DFT results

Calculations on MgPb3O4 (#215) with PBEsol+D3 yield an atomic volume of 19 Å3/atom. With SevenNet-0 (machine-learned potential), we obtain for Na3H2F (I4/mmm) an atomic volume of 13 Å3/atom.